At the r2SCAN level, a neutral Nb vacancy (VNb) (site 2 of 4) in TaNb7N5 (#38) (supercell of 26 atoms) shows an average outward movement of the atoms coordinating the defect site of 0.011 angstrom and a largest displacement of a host atom of 0.080 angstrom.
At the r2SCAN level, a neutral Sn vacancy in Sn4S5 (I4/m) (36-atom cell) shows an average outward movement of the atoms coordinating the defect site of 0.156 angstrom and a largest displacement of a host atom of 0.304 angstrom.
At the HSE06 level, a neutral Mn vacancy in MnSe2O5 (C2/c) (32-atom cell) shows an average outward movement of the atoms coordinating the defect site of 0.208 angstrom and a largest displacement of a host atom of 0.425 angstrom.
At the r2SCAN level, a neutral Hg vacancy (VHg) (site 1 of 3) in ordered Hg0.6Zn0.4Te (#8) (supercell of 30 atoms) shows an average outward movement of the atoms coordinating the defect site of -0.263 angstrom and a largest displacement of a host atom of 0.304 angstrom.
At the r2SCAN level, a neutral As vacancy (VAs) (3-fold site) in Sr3Cu4As4 (#164) (supercell of 33 atoms) shows an average outward movement of the atoms coordinating the defect site of 0.063 angstrom and a largest displacement of a host atom of 0.064 angstrom.
At the r2SCAN level, a neutral P vacancy (VP) in K4PtP2 (#166) (supercell of 28 atoms) shows an average outward movement of the atoms coordinating the defect site of -0.239 angstrom and a largest displacement of a host atom of 0.441 angstrom.
At the r2SCAN level, a neutral P-on-In antisite (next to 4 As) in In2Ga5P2As5 (Imm2) (28-atom cell) shows an average outward movement of the atoms coordinating the defect site of -0.109 angstrom and a largest displacement of a host atom of 0.355 angstrom.
According to r2SCAN, a neutral Zr vacancy in ZrTi3C2 (P-3m1) (36-atom cell) has an average outward movement of the atoms coordinating the defect site of 0.057 angstrom and a largest displacement of a host atom of 0.083 angstrom.
At the PBEsol level, a neutral Ni vacancy (VNi) (site 3 of 3) in Fe4Pt3Ni5 (#6) (supercell of 24 atoms) shows an average outward movement of the atoms coordinating the defect site of -0.012 angstrom and a largest displacement of a host atom of 0.050 angstrom.
According to PBEsol, a neutral Co vacancy (VCo) (site 2 of 3) in Co6AlGe (#123) (supercell of 32 atoms) has an average outward movement of the atoms coordinating the defect site of 0.023 angstrom and a largest displacement of a host atom of 0.075 angstrom.
According to r2SCAN, a neutral Ti vacancy (VTi) (site 6 of 6) in Ti6RuCu5 (#99) (supercell of 48 atoms) has an average outward movement of the atoms coordinating the defect site of -0.051 angstrom and a largest displacement of a host atom of 0.269 angstrom.
According to PBEsol, a neutral B vacancy in BaIr2B2 (I4/mmm) (25-atom cell) has an average outward movement of the atoms coordinating the defect site of 0.018 angstrom and a largest displacement of a host atom of 0.061 angstrom.
At the r2SCAN level, a neutral Ru vacancy (VRu) in Ta2Ru (#63) (supercell of 36 atoms) shows an average outward movement of the atoms coordinating the defect site of -0.074 angstrom and a largest displacement of a host atom of 0.096 angstrom.
At the r2SCAN level, a neutral W vacancy in Nb4W2RuCu (R-3m) (32-atom cell) shows an average outward movement of the atoms coordinating the defect site of -0.088 angstrom and a largest displacement of a host atom of 0.104 angstrom.
At the r2SCAN level, a neutral Cu-on-Ga antisite defect (CuGa) in Sc4Pd2CuGa (#166) (supercell of 32 atoms) shows an average outward movement of the atoms coordinating the defect site of -0.013 angstrom and a largest displacement of a host atom of 0.051 angstrom.
At the r2SCAN level, a neutral Ti-on-Al antisite defect (TiAl) in TiAl2 (#139) (supercell of 27 atoms) shows an average outward movement of the atoms coordinating the defect site of -0.012 angstrom and a largest displacement of a host atom of 0.046 angstrom.
At the r2SCAN level, a neutral Rb vacancy (VRb) (17-fold site) in Rb5Hg19 (#87) (supercell of 24 atoms) shows an average outward movement of the atoms coordinating the defect site of -0.139 angstrom and a largest displacement of a host atom of 1.220 angstrom.
At the r2SCAN level, a neutral Ir vacancy (VIr) (site 2 of 3) in Sr2Ir4ZnSn3 (#115) (supercell of 30 atoms) shows an average outward movement of the atoms coordinating the defect site of -0.167 angstrom and a largest displacement of a host atom of 0.182 angstrom.
At the PBEsol level, a neutral Fe-on-Mn antisite defect (FeMn) in MnFeCo2 (#119) (supercell of 32 atoms) (remark: doubtful) shows an average outward movement of the atoms coordinating the defect site of 0.001 angstrom and a largest displacement of a host atom of 0.016 angstrom.
At the r2SCAN level, a neutral As-on-Al antisite defect (AsAl) (site 1 of 2) in Ga6Al2AsSb7 (#156) (supercell of 48 atoms) shows an average outward movement of the atoms coordinating the defect site of 0.111 angstrom and a largest displacement of a host atom of 0.144 angstrom.
At the r2SCAN level, a neutral Ir vacancy (13-fold site) in TaIr3Al2 (P4/mmm) (24-atom cell) shows an average outward movement of the atoms coordinating the defect site of -0.017 angstrom and a largest displacement of a host atom of 0.086 angstrom.
At the r2SCAN level, a neutral Nb-on-Pd antisite defect (NbPd) (site 3 of 4) in YNb2Pd9 (#123) (supercell of 24 atoms) shows an average outward movement of the atoms coordinating the defect site of 0.029 angstrom and a largest displacement of a host atom of 0.065 angstrom.
According to r²SCAN+D3(BJ), a neutral S vacancy (site 4 of 4) in Hf2ZrTaS8 (P2/m) (24-atom cell) has an average outward movement of the atoms coordinating the defect site of 0.332 angstrom and a largest displacement of a host atom of 0.440 angstrom.
At the HSE06 level, a neutral W-on-Zr antisite defect (WZr) in zirconium tungstate (#31) (supercell of 44 atoms) shows an average outward movement of the atoms coordinating the defect site of -0.079 angstrom and a largest displacement of a host atom of 0.120 angstrom.
At the r2SCAN level, a neutral Ga vacancy (VGa) (13-fold site) in IrGa2 (#189) (supercell of 27 atoms) shows an average outward movement of the atoms coordinating the defect site of -0.043 angstrom and a largest displacement of a host atom of 0.225 angstrom.
At the r2SCAN level, a neutral Cu-on-Pt antisite defect (CuPt) (next to 4 Cu and 8 Pt) in Pt3Cu (#65) (supercell of 32 atoms) shows an average outward movement of the atoms coordinating the defect site of -0.029 angstrom and a largest displacement of a host atom of 0.045 angstrom.
According to r2SCAN, a neutral Pt-on-Au antisite defect (PtAu) in Pt5Au4 (#139) (supercell of 27 atoms) has an average outward movement of the atoms coordinating the defect site of -0.013 angstrom and a largest displacement of a host atom of 0.022 angstrom.
At the r2SCAN level, a neutral Ir vacancy (VIr) in Y3Ir2Pd (#65) (supercell of 24 atoms) shows an average outward movement of the atoms coordinating the defect site of 0.003 angstrom and a largest displacement of a host atom of 0.036 angstrom.
At the HSE06 level, a neutral Se vacancy (VSe) (site 3 of 4) in ordered Sn0.5Ge0.5Se2 (#7) (supercell of 36 atoms) shows an average outward movement of the atoms coordinating the defect site of -0.391 angstrom and a largest displacement of a host atom of 0.622 angstrom.
According to r2SCAN, a neutral Tl-on-I antisite defect (TlI) (next to 1 Fr and 5 Tl) in FrTl3I4 (#65) (supercell of 32 atoms) has an average outward movement of the atoms coordinating the defect site of -0.045 angstrom and a largest displacement of a host atom of 0.262 angstrom.
According to r2SCAN, a neutral Cu vacancy (VCu) (site 3 of 6) in Ag2Cu3In (#156) (supercell of 48 atoms) has an average outward movement of the atoms coordinating the defect site of -0.097 angstrom and a largest displacement of a host atom of 0.713 angstrom.
At the r2SCAN level, a neutral In vacancy (VIn) (next to 1 As and 3 Sb) in In3Al4AsSb6 (#160) (supercell of 42 atoms) shows an average outward movement of the atoms coordinating the defect site of -0.464 angstrom and a largest displacement of a host atom of 0.545 angstrom.